Calculated properties

With r2SCAN with half a core hole, we obtain for an O atom (neighbours Zn at 1.98 Å (which has 4 O), Zn at 2.00 Å (4 O), In at 2.16 Å (5 O), In at 2.20 Å (6 O)) in a-InGaZnO4 (low density, 5.53 g/cc) (defect-free, quenched sample 7, 1 eV broadening, energy scale calibrated to ZnO's measured peak) (remark: such values missed their lab check; a learned potential made the glass) an onset of the O K-edge absorption (where the cross-section reaches 0.25 Mb) of 532.07 eV, a centroid of the O K-edge absorption (over 528 to 548 eV) of 538.43 eV, a peak energy of the O K-edge absorption (1st of 2 peaks) of 534.0 eV and a peak energy of the O K-edge absorption (2nd of 2 peaks) of 536.7 eV. Calculations on the O atom (of those within 4 Å) whose 1s level changes most at an O vacancy (charge +2) in amorphous ternary oxide containing indium and gallium in a mole ratio of 1 to 1 with LAK with a full core hole on r2SCAN geometries (remark: such values missed their lab check; a learned potential made the glass; some sites aren't minima in HSE06; some sites include a lasting rearrangement of the glass) yield an onset of the O K-edge absorption (where the cross-section reaches 0.25 Mb, with 1 eV broadening, calibrated to ZnO's measured peak, mean over 38 sites) of 531.80 eV, an onset of the O K-edge absorption (where the cross-section reaches 0.25 Mb, with 1 eV broadening, calibrated to ZnO's measured peak, lowest of 38 sites) of 530.22 eV, an onset of the O K-edge absorption (where the cross-section reaches 0.25 Mb, with 1 eV broadening, calibrated to ZnO's measured peak, highest of 38 sites) of 532.95 eV, a scatter (1σ) of the onset of the O K-edge absorption (over 38 sites) of 0.58 eV, an onset of the O K-edge absorption (where the cross-section reaches 0.25 Mb, with 1 eV broadening, calibrated to ZnO's measured peak, mean over the 10 sites where it's bonded to 2 In and 1 Ga) of 531.42 eV and an onset of the O K-edge absorption (where the cross-section reaches 0.25 Mb, with 1 eV broadening, calibrated to ZnO's measured peak, mean over the 3 sites where it's bonded to 2 In and 2 Ga) of 532.44 eV.